* bare TiN(100) surface, MoOCl4 adsorbed on a full inhibitor layer of acetic acid (bound by AcOH → C2H3O2* + ½ H2; 5.6 per nm²), 1.78 nm² supercell: transition-state theory on optB88-vdW//r2SCAN+rVV10 (remark: not checked against measurements; each molecule is taken to wait as the bound ion; the adsorbed precursor is ionized, so this holds only at about one per cell; with estimated vibrations) E_a(molecular desorption, 400 °C) in the Arrhenius rate law 1.83 eV, common logarithm of k_des in s⁻¹ for the molecularly adsorbed species leaving intact at 250 °C -1.1, common logarithm of k_des in s⁻¹ for the molecularly adsorbed species leaving intact at 400 °C 2.9, common logarithm of k_des in s⁻¹ for the molecularly adsorbed species leaving intact at 550 °C 5.3
* InGaZnO4 (amorphous, low density, 5.53 g/cm³), Zn atom (bonded to 3 O; to 4 O without the defect; 2.58 Å from the defect) at an O vacancy holding two H (charge +2; as one H on metal and a hydroxyl; the missing O was bonded to 2 In and 1 Zn; nearest metals In at 2.1 Å, In at 2.1 Å, Zn at 2.6 Å, Zn at 3.6 Å and Zn at 3.6 Å): r2SCAN meta-GGA (remark: not checked against measurements; a learned potential made the glass; without the cell's charged background, about 0.2 eV higher per unit of positive charge; with the core hole its sign may differ) ΔE_B(Zn 1s, initial state) with respect to the pristine-film Zn average 0.97 eV, initial-state Zn 1s core-level binding energy shift relative to the same atom in the defect-free structure 1.29 eV
* amorphous SiO2 with 4.1 OH per 100 Å² of surface, reaction O-H* + Hf(OtBu)4 → O-Hf(OtBu)3* + tBuOH (Hf(OtBu)4 = tetrakis(tert-butoxo)hafnium) at a full inhibitor layer of (dimethylamino)trimethylsilane (bound by SiMe3(NMe2) + H* → SiC3H9* + C2H7N; 2.8 per nm²), 1.45 nm² supercell: rev-vdW-DF2//r2SCAN+rVV10 (remark: not checked against measurements; from a constrained structure, not a true saddle; one patch of a glass that a learned potential made; the slab has a lower form) transition-state energy referenced to the reactants at infinite separation 1.70 eV, surface reaction barrier starting from the adsorbed state 2.45 eV
* m-hafnium dioxide, point defect B_{i}, spin state with total moment 1 μB for defect charge 0 and 0 μB for defect charge -1: HSE06 hybrid DFT (remark: one charge is never the lowest (negative U); one vibration describes it poorly; such values missed their lab check) Huang–Rhys factor in charge state 0, starting from the geometry of charge state -1 27, effective vibrational quantum ħΩ at charge 0 along the generalized coordinate Q between charge states 0 and -1 54 meV, Huang–Rhys factor in charge state -1, starting from the geometry of charge state 0 34, effective vibrational quantum ħΩ at charge -1 along the generalized coordinate Q between charge states 0 and -1 29 meV
* 2×1-reconstructed Si(100) slab with both atoms of every dimer singly H-terminated, surface Si atom (bonded to H and 2 Si, and to Co of the adsorbate; 0.3 Å above the adsorbate-free surface's top heavy atom) beside the adsorbed product of the step Si-H* + CoCp2 → Si-Co(C5H5)* + CpH, surface coverage 0.85 nm⁻²: r2SCAN ΔSCF on r2SCAN+rVV10 geometries (remark: its lab check passed, but had no case like this; the product may have lower forms) Si 2p3/2 core-level binding energy (CLBE, from the surface's pre-adsorption vacuum level, aligned to one measured peak) 104.10 eV, ΔE_B(Si 2p3/2) relative to the substrate line 0.25 eV, initial-state component of the Si 2p3/2 binding energy shift with respect to the substrate line 0.09 eV, Si 2p3/2 core-level shift from the substrate line (final-state part only) 0.16 eV
* beta-silicon nitride, nearest-neighbor H_{i}–Ge_{Si} pair, charge +1, atom: N with 1 H at 1.08 Å, 2 Si at 1.81 to 1.82 Å and 1 Ge at 1.92 Å, 1.1 Å from the defect: HSE06 ΔSCF on r2SCAN geometries (remark: such values missed their lab check) N 1s binding energy shift with respect to the corresponding site in the pristine bulk 2.20 eV, ΔE_B(N 1s) relative to the perfect-crystal N site average 1.90 eV
* Ru in place of one Al atom in the top plane of the Al-terminated θ-CuAl2(001) surface, Ru relaxes off the site: BEEF-vdW on rescaled rev-vdW-DF2 geometries (remark: the same calculation in rev-vdW-DF2 missed its lab check on pure metals; run without spin, though it may be magnetic) formation energy of substitutional Ru on the Al site (referenced to the elemental solids) -0.14 eV, ΔE_seg (this site minus the equivalent site at 4.7 Å depth) 0.09 eV
* the gas-phase ion-pair formation e⁻ + W(C2H4)(CO)5 → W(C2H4)(CO)4⁻ + CO⁺ + e⁻: B2GP-PLYP-D3(BJ)//ωB97X-D3(BJ) (remark: not checked against measurements) thermochemical threshold at 0 K 14.00 eV
* AlHF2 adsorbed on Ru(0001): detailed balance with unit sticking on RPBE//rev-vdW-DF2 (remark: the same calculation in rev-vdW-DF2 missed its lab check on binding energies) log₁₀ of the desorption rate coefficient in s⁻¹ at 200 °C -1.6, log₁₀ of the desorption rate coefficient in s⁻¹ at 300 °C 1.6, log₁₀ of the desorption rate coefficient in s⁻¹ at 400 °C 3.7
* single Co adatom on one layer of pseudomorphic W on Mo(110): r2SCAN+rVV10 (remark: not checked against measurements; functionals disagree on its spin; the added element's arrangement is assumed) lowest-barrier direction's hop activation energy 0.553 eV
* perovskite modification of GdScO3, film orientation: (001), biaxial strain: 0%, SG: P21/m, axes: pseudocubic, a ≤ b: DFT-LDA (remark: the same calculation in r2SCAN+rVV10 missed its lab check; functionals give different space groups; r2SCAN+rVV10 missed a lab check of how strain shifts anatase's soft mode) polar soft-mode frequency ω_SM along a 174 cm^-1, soft-mode wavenumber along b 137 cm^-1, frequency of the c-polarised soft phonon 174 cm^-1, soft-mode dielectric strength normalised to the sum over all polar phonons (E ∥ a) 0.28, relative weight of the soft mode in the phonon part of the permittivity (E ∥ b) 0.59, fractional soft-mode contribution to ε_ion along c 0.28
* amorphous Ga2O3, Ga atom (bonded to 6 O; 3.98 Å from the defect) at interstitial H (charge -1; as H on metal; nearest metals Ga at 1.6 Å, Ga at 2.8 Å, Ga at 2.9 Å, Ga at 3.0 Å and Ga at 3.2 Å): LAK on r2SCAN geometries (remark: such values missed their lab check; a learned potential made the glass; usually not the lowest form at this charge) ⁷¹Ga quadrupole coupling C_Q (eQV_zz/h) -23.1 MHz
* bare (0001) face of cobalt, reaction Hf(NMe2)4 → Hf(NMe2)3* + NMe2* (Hf(NMe2)4 = tetrakis(dimethylamido)hafnium) at a full inhibitor layer of acetylacetone (enol) (bound by Hacac → C5H7O2* + ½ H2; 2.7 per nm²), less one molecule per cell,, 1.47 nm² supercell: optB88-vdW//r2SCAN+rVV10 (remark: not checked against measurements; an unconfirmed saddle; the inhibitors move aside, over an unknown barrier) transition-state energy referenced to the reactants at infinite separation -0.63 eV, surface reaction barrier starting from the adsorbed state 0.09 eV
* adsorbate-free Cu (111) facet, surface Cu atom (bonded to H and 9 Cu; level with the adsorbate-free surface's top heavy atom; one of 2 alike) beside reacted AlH3(NEtMe2) (split into C4H13AlN (on Cu) and H (on Cu)), surface coverage 1.14 nm⁻²: r2SCAN+rVV10 (remark: other products may be lower) d(Cu–H) 1.76 Å, shortest Cu–Cu bond length 2.51 Å, longest Cu–Cu bond length 2.55 Å
* ZrO2 in the monoclinic P21/c phase with cation-site fractions of 12.5% Al and 6.25% Ge and a compensating O-site vacancy fraction of 3.12%, fully relaxed, single Zr26Al4Ge2O62 SQS: DFT-LDA (remark: not checked against measurements) calculated E_g (counting any defect levels) 3.24 eV
* HfZrO4 (HZO) (Cmmm), point defect Ta_{i}: DD-RSH-CAM (remark: a lower state may be missing; an unsure finite-size correction; a charge may not be stable; this method missed its lab check on levels) no-phonon line energy for hole trapping by the defect in charge state +4 4.05 eV, relaxation energy for hole capture in charge state +4 1.28 eV, mean energy of the phonons coupled to hole capture by a centre of charge +4 77 meV, lower bound on the electron–phonon coupling strength (Huang–Rhys S) for hole capture at defect charge +4 16.6, classical activation barrier to radiationless hole capture at a centre of charge +4 1.50 eV, luminescence band maximum for radiative capture of a hole by the defect with charge +4 2.77 eV